Compound	Method	Remark	Result
H-terminated diamond(100) contacted by ZrSi2	r²SCAN with HSE06 band edges	this method failed its lab check	electron Schottky barrier 3.42 eV; hole Schottky barrier 1.88 eV
GaSb0.6875As0.3125/AlSb0.5625As0.4375 heterojunction (substrate: InP(001))	HSE06+SOC	-	conduction band step from GaSb0.6875As0.3125 to AlSb0.5625As0.4375 0.250 eV; valence band step from AlSb0.5625As0.4375 to GaSb0.6875As0.3125 0.578 eV; calculated band gap Eg of GaSb0.6875As0.3125 0.652 eV; calculated band gap Eg of AlSb0.5625As0.4375 1.480 eV